First-principles data

We ran DFT-PBEsol on interstitial H in a stack of monoclinic HfO2(010) between TiN(001) electrodes (3.1 Å inside the electrode from interface 1, 9.4×10¹³ per cm²) (remark: one site in one model; not checked against measurements) and found that its formation energy with the electron reservoir at the electrode Fermi level and H₂ molecules as the atomic reservoir is 2.08 eV. When an ordered monolayer of the alkyne C6H10 (R-C≡CH → RCC* + ½ H2, R = butyl) on unmodified ruthenium (0001) is calculated with BEEF-vdW on rev-vdW-DF2 geometries (remark: this kind of calculation missed its lab check), the molecular areal density of lowest energy per molecule (candidates 3.97, 4.54 and 5.29) is 3.97 molecules/nm².